Computed values

## Hf2MoN4Nb in I-4m2
r2SCAN+rVV10+SOC results
remark: doubtful: it includes the strain energy of another functional's geometry
E_form: -1.36 eV/atom

## zinc-blende AlAs in F-43m, +1% uniaxial strain along [001], other dimensions held
GW (G0W0@PBE) results
calculated bandgap: 2.00 eV
experimental value: unstrained AlAs (F-43m): band gap = 2.16 eV (298 K)